First-principles data

the NiFe(11-20) surface in R-3m (film 3.7 angstroms in thickness) was studied in DFT (PBE) (remark: doubtful: it includes the strain energy of another functional's geometry), where its specific surface energy equals 2.61 J/m². Neutral antisite scandium on the indium sublattice in YSc2InN4 in I-4m2 (32-atom simulation cell) was studied in DFT (PBE), where its calculated widest gap in the density of states around EF equals 0.663 eV and its calculated ε(lowest unoccupied) − ε(highest occupied) equals 0.663 eV. A (110)-oriented film of AuCu (≈10-Å-thick layer) was studied in DFT (PBEsol) (remark: doubtful), where its vertical distance between the top and bottom atoms equals 8.016 Å. A neutral Zr vacancy in HfZrCN in R3m (28-atom cell) was studied in DFT (PBEsol), where its density of states N(E) averaged over approximately EF ± 0.4 eV equals 0.169 states/eV per atom. ZrPtS2Te2 in Pm was studied in rev-vdW-DF2, where its mean atomic volume equals 23.9 Å³/atom. The (11-20) surface of ScGaN2 in P3m1 (8.5 Å film) was studied in DFT (PBEsol), where its ionisation energy equals 4.21 eV. Within DFT (PBEsol), a (11-20)-oriented film of YB2 (approximately 12 Å thick, with Hf on the outermost Y sites) is found to have a workfunction of 4.16 eV. Within DFT (PBE), LaLuO3 in P2_1/m (remark: without LO-TO splitting) is found to have a highest-frequency Γ mode without LO–TO splitting of 540 1/cm. the PdSeS(001) surface in P2_1/c (film 8.5 angstroms in thickness) was studied in PW91 (remark: doubtful: it includes the strain energy of another functional's geometry), where its specific surface energy equals 0.49 J/m². A platinum-for-iridium substitution in IrCo3Si4 in R3 (1 out of 4) was studied in MACE-MPA-0 (machine-learned potential), where its substitutional energy equals 0.68 eV. Within PET-MAD-S 1.6 (machine-learned potential), NbMoS4 in Cm (remark: doubtful: it includes the strain energy of another functional's geometry) is found to have an E_f of -1.11 eV per atom. Within r2SCAN meta-GGA, the PtPdSi(100) surface in I-4m2 (film 8.1 angstroms in thickness) (remark: doubtful: it includes the strain energy of another functional's geometry) is found to have a specific surface energy of 1.39 J/m². Within DFT (PBEsol), the InScN2(010) surface in Cm (film 3.5 angstroms in thickness) is found to have an average distance from each atom to its closest neighbor of 2.079 Å, a z_max − z_min of the slab's atomic positions of 1.690 Å and a minimum atomic pair distance r_min of 2.043 Å. A (110)-oriented film of SrAg2 (approximately 8 Å thick, with Zn on the outermost Ag sites) was studied in DFT (PBE), where its workfunction equals 3.13 eV. A bismuth-for-niobium substitution (next to 6 N) in TaNb2CN2 in P3m1 (1 out of 8) was studied in LAK (remark: doubtful: it includes the strain energy of another functional's geometry), where its substitutional energy equals 7.52 eV. Within RPBE, the TiNbGe2(010) surface in Cmmm (film 7.0 angstroms in thickness) is found to have a density of states N(E) averaged over approximately EF ± 0.2 eV of 0.745 states/eV per atom. Within DFT (PBEsol), a nickel-for-lithium substitution in stage-1 LiC6 ((0001)-oriented, in-plane biaxial strain of -3%, 1 of 6 sites doped) is found to have an a of 4.180 Å, a lattice parameter c of 3.809 Å, a mean dopant-site bond length (CN = 12) of 2.443 Å and a volumetric strain based on volume per atom of 3.507 %. Within DFT (PBEsol), a neutral germanium-site vacancy (next to 1 Ge and 3 Sn) in SnGe3 in P6_3mc (32-atom cell, Sn-rich growth conditions) (remark: doubtful) is found to have an energy of formation of 1.28 eV. Neutral antisite molybdenum on the niobium sublattice in NbMo2S3Se3 in P3m1 (36-atom simulation cell) was studied in PBE+D3(BJ) (remark: doubtful), where its density of states N(E) averaged over approximately EF ± 0.4 eV equals 0.217 states/eV per atom. A neutral germanium-site vacancy (site 3 of 3) in Ge3Si5 in Cm (32-atom cell, Ge-rich growth conditions) was studied in SevenNet-l3i5 (machine-learned potential), where its energy of formation equals 2.29 eV. Within DFT (PBEsol), Sc6AlInN8 in Pmm2 is found to have a mean atomic volume of 11.0 Å³/atom. Within AM05, the (010) surface of InGaS3 in Cc (10.0 Å film) (remark: doubtful: it includes the strain energy of another functional's geometry) is found to have a specific surface energy of 0.59 J/m². HfZrTi2O8 in C222 was studied in PBEsol+U, where its mean atomic volume equals 12.8 Å³/atom. Within rSCAN, the (111) surface of Al in Fm-3m (13.8 Å film) is found to have a density of states N(E) averaged over approximately EF ± 0.2 eV of 0.418 states/eV per atom.